First-principles data

crystal, symmetry, theory, result
lead magnoniobate, No. 8, r2SCAN meta-GGA, hole effective mass along a 0.57 m₀; m_h* along b 0.62 m₀; m_h* (∥ c) 1.6 m₀
Mn3Ga2Br8, C2/m, r2SCAN+U+rVV10, effective mass of holes at 19° to the a-axis 1.2 m₀; m_h* along b 2.1 m₀; hole effective mass at 19° from the c* axis 2.6 m₀
CdNdKCl6, No. 163, r2SCAN+rVV10, hole effective mass m_h* in the (001) plane 11 m₀; m_h* (∥ c) 14 m₀
C2H4N4O2S2, No. 14, r2SCAN+rVV10, m_h* along b 6.1 m₀; m_h* along [10−1] 11 m₀; hole effective mass at 20 degrees from the direction perpendicular to the bc plane 39 m₀
Ni5P4O16, No. 2, r2SCAN+U, effective hole mass 24° away from the [111] direction 3.4 m₀; effective hole mass 15° away from the [1−10] direction 5.3 m₀; effective hole mass 15° away from the [10−1] direction 22 m₀
Hg2CuAgF8, No. 2, r2SCAN meta-GGA, hole effective mass at 12° from the c axis 3.4 m₀; hole effective mass at 12 degrees from the direction perpendicular to the bc plane 10 m₀; hole mass m_h at 4° off the b-axis 48 m₀
calcium pyroselenite, No. 15, r2SCAN meta-GGA, hole effective mass at 6° from the c* axis 2.5 m₀; effective mass of holes at 6° to the a-axis 5.9 m₀; m_h* along b 9.1 m₀
C11H11N3O4, No. 2, r2SCAN+rVV10, effective hole mass 4° away from the [1−10] direction 30 m₀; effective hole mass 17° away from the [110] direction 34 m₀; hole effective mass at 15° from the c* axis 44 m₀
Pu2ZnF8, No. 12, r2SCAN meta-GGA, hole effective mass at 2° from the c axis 35 m₀
urea (carbamide), No. 113, r2SCAN+rVV10, hole effective mass m_h* in the (001) plane 4.9 m₀; m_h* (∥ c) 5.2 m₀
ZrSrSiO5, No. 15, r2SCAN meta-GGA, m_h* (∥ c) 0.51 m₀; hole effective mass perpendicular to the bc plane 23 m₀
InZnTlCl6, No. 149, r2SCAN+rVV10, hole effective mass m_h* in the (001) plane 1.2 m₀; m_h* (∥ c) 0.51 m₀
BeHg3S4, No. 121, r2SCAN meta-GGA, hole effective mass m_h* in the (001) plane 0.75 m₀; m_h* (∥ c) 0.67 m₀
Sm3NbO4S3, Pna21, r2SCAN meta-GGA, hole effective mass along a 0.59 m₀; m_h* (∥ c) 4.5 m₀; m_h* along b 5.5 m₀
PaFe2AcO8, No. 119, r2SCAN+U, hole effective mass m_h* in the (001) plane 1.1 m₀; m_h* (∥ c) 5.0 m₀
Tl3LiTe2S6, No. 12, r2SCAN meta-GGA, effective hole mass 13° away from the [10−1] direction 0.22 m₀; m_h* along b 0.50 m₀; effective hole mass 6° away from the [101] direction 0.70 m₀
GaIn2TlF6, No. 148, r2SCAN meta-GGA, hole effective mass m_h* in the (001) plane 5.5 m₀; m_h* (∥ c) 0.80 m₀
Ga2Se2S, No. 9, r2SCAN meta-GGA, hole effective mass at 8° from the c axis 0.55 m₀; hole effective mass at 8 degrees from the direction perpendicular to the bc plane 1.9 m₀; m_h* along b 6.0 m₀
CaHPO4·2H2O, Cc, r2SCAN+rVV10, hole effective mass at 13° from the c axis 5.0 m₀; hole effective mass at 13 degrees from the direction perpendicular to the bc plane 20 m₀
Cd2BiAcO6, No. 146, r2SCAN meta-GGA, hole effective mass m_h* in the (001) plane 4.0 m₀; m_h* (∥ c) 7.4 m₀
FeLaBaO4, No. 107, r2SCAN+U, hole effective mass m_h* in the (001) plane 0.58 m₀
BeCdSi2As4, I-4, r2SCAN meta-GGA, hole effective mass m_h* in the (001) plane 0.38 m₀; m_h* (∥ c) 0.42 m₀
CaBiO2F, P21/m, r2SCAN meta-GGA, hole effective mass along a 0.73 m₀; m_h* along b 1.1 m₀; hole effective mass perpendicular to the ab plane 45 m₀
TiAgTlBr6, No. 149, r2SCAN+rVV10, hole effective mass m_h* in the (001) plane 1.1 m₀; m_h* (∥ c) 1.1 m₀
Ba3NBr3, C2/m, r2SCAN+rVV10, hole effective mass at 19 degrees from the direction perpendicular to the bc plane 4.0 m₀; hole effective mass at 19° from the c axis 6.2 m₀; m_h* along b 29 m₀
C4H9CdCl3N2O, No. 14, r2SCAN+rVV10, m_h* (∥ c) 2.3 m₀
C16H11NO3, P-1, r2SCAN+rVV10, effective mass of holes at 13° to the a-axis 8.4 m₀; hole mass m_h at 18° off the b-axis 18 m₀
NiMg14CaO16, No. 123, r2SCAN+U, hole effective mass m_h* in the (001) plane 7.3 m₀; m_h* (∥ c) 23 m₀
Ca2CoNpO6, P21/c, r2SCAN+U, m_h* along b 16 m₀; effective hole mass 22° away from the [101] direction 25 m₀; effective hole mass 12° away from the [10−1] direction 38 m₀
Cr2OCl2, No. 70, r2SCAN+U, hole effective mass along a 2.1 m₀; m_h* along b 2.7 m₀; m_h* (∥ c) 3.7 m₀
TlAg2RuCl8, P2/m, r2SCAN+rVV10, effective hole mass 2° away from the [101] direction 0.80 m₀; m_h* along b 1.4 m₀; effective hole mass 5° away from the [10−1] direction 17 m₀
PuLi2Na3O6, No. 12, r2SCAN meta-GGA, effective hole mass 13° away from the [10−1] direction 1.9 m₀; effective hole mass 10° away from the [101] direction 6.2 m₀; m_h* along b 8.2 m₀